With HISS, we obtain for a Ge interstitial defect (Geᵢ) in diamond cubic Si (space group Fd3̄m, cubic) (spin magnetic moments of 1 and 0 μB in charge states +1 and 0, respectively, metastable in charge state +1) (remark: one charge is never the lowest (negative U); such values missed their lab check) a free-to-bound emission linewidth at 0 K (electron capture in charge state +1) of 0.13 eV and an emission bandwidth at 0 K for hole capture by a center of charge 0 of 0.12 eV.

With r²SCAN, we obtain for a Si antisite on the N site (Si_N) in β-Si₃N₄ (space group P6₃/m, hexagonal) (nitrogen site having 3 silicon neighbours, mean distance 1.73 Å, excess of spin-up over spin-down worth 0 μB at charge +1 and 1 μB at charge 0) (remark: one charge is never the lowest (negative U); such values missed their lab check) a free-to-bound emission linewidth at 0 K (electron capture in charge state +1) of 0.49 eV and an emission bandwidth at 0 K for hole capture by a center of charge 0 of 0.43 eV.

With HISS, we obtain for Br incorporated on the O sublattice (Br_O) in alpha-Al₂O₃ (space group R3̄c, rhombohedral) (spin magnetic moments of 2 and 1 μB in charge states +3 and +2, respectively) (remark: one charge is never the lowest (negative U); the spin is unsure; such values missed their lab check) a free-to-bound emission linewidth at 0 K (electron capture in charge state +3) of 0.75 eV.

Calculations on a Ga-vacancy complex (Ga_Ge–V_Ge) in alpha-Ge (spin magnetic moments of 1 and 0 μB in charge states -2 and -3, respectively) with HISS (remark: such values missed their lab check) yield an emission bandwidth at 0 K for hole capture by a center of charge -3 of 0.06 eV.